First-principles data

compound & space group & system & theory & surface energy [J/m²] \\
\hline
Sc₆O₅F₈ & No. 8 & (20-1) surface & r2SCAN+rVV10 & 0.62 \\